compound & symmetry & theory & density [g/cm³] & energy relative to competing phases [meV per atom] & cohesive energy of the solid [eV per atom] & N(EF) [per eV per atom] \\
\hline
MgPd2 & Pnma & DFT-r2SCAN & 8.58 & -12 & 3.89 & 0.20 \\
Pt2B & No. 194 & DFT-r2SCAN & 17.36 & 91 & 6.04 & 0.60 \\